Calculated properties

ωB97M-V/SMD//B3LYP-D4 gives the aqueous oxidation of the Si-Si bond of SiHF2-SiH3 (a cluster model of silicon) by H2O2 with F⁻ (3 further explicit waters, etchant at 1 mol/L, its parts already together, multistep oxidation) (remark: this method missed its lab check) a gas-phase electronic part of the Gibbs energy barrier at 25 °C of 57.6 kJ/mol, a continuum solvation part of the Gibbs energy barrier at 25 °C of 15.8 kJ/mol, a zero-point part of the Gibbs energy barrier at 25 °C of -10.7 kJ/mol, a thermal enthalpy part of the Gibbs energy barrier at 25 °C of -1.9 kJ/mol and an entropic (-TΔS) part of the Gibbs energy barrier at 25 °C of 2.7 kJ/mol.

binary-encounter-Bethe (BEB) theory on Hartree-Fock orbitals with an ωB97M-V threshold gives gaseous GaCl2(hfac) (name: dichloro(hexafluoroacetylacetonato)gallium) (remark: not checked against measurements) an electron-impact ionization rate coefficient (Maxwellian electrons, kT = 2 eV) of 1.7e-16 m³/s, an electron-impact ionization rate coefficient (Maxwellian electrons, kT = 3 eV) of 1.9e-15 m³/s, an electron-impact ionization rate coefficient (Maxwellian electrons, kT = 5 eV) of 1.6e-14 m³/s and an electron-impact ionization rate coefficient (Maxwellian electrons, kT = 10 eV) of 1.1e-13 m³/s.

DD-r²SCAN gives a Cu–In defect pair (Cuᵢ–In_{Hf}) in monoclinic HfO₂ (P2₁/c) (ground-state configuration in each charge state) (remark: not checked against measurements) a transition level above valence band (+1/0) of 3.43 eV, a pressure coefficient of the transition level's height above the valence band (+1/0) of -3 meV/GPa and a pressure coefficient of the transition level's depth below the conduction band (+1/0) of 10 meV/GPa.

RPBE//r²SCAN+rVV10 gives the ligand transfer O* + SiF4 → O-SiF3* + F*, which hands F to a top Si atom (originally bonded to 4 O) on amorphous SiO₂ bearing 1.4 free OH groups per nm² (1.45 nm² slab cell) (remark: not checked against measurements; one patch of a glass that a learned potential made; the site is in a strained three-membered ring; the surface is metastable, as it has a lower form) an adsorption energy before reaction (negative if bound) of 0.38 eV and a reaction energy (from the separated reactants to the product) of -0.96 eV.